Computed values

SiC (P-6m2, No. 187) | GGA-PBEsol | bulk modulus: 200 GPa [observed: SiC (3C, F-43m): bulk modulus = 227 GPa (Raman)]
NbRuSr2O6 (C2/m, No. 12), +1.6% biaxial strain in the (001) plane, other dimensions held | GGA-PBEsol | magnetic moment: 0.10 μB/atom
SnSc2O5 (Cmcm, No. 63) | rigid-ion Morse (force field) (remark: without LO-TO splitting) | highest zone-center phonon: 860 cm-1
CuCa2O3 (Immm, No. 71), +3.6% shear strain between [001] and [100] | r²SCAN | mean distance to the nearest neighbour: 2.053 Å | shortest distance from O to its first shell of neighbours: 1.896 Å | longest distance from O to its first shell of neighbours: 1.943 Å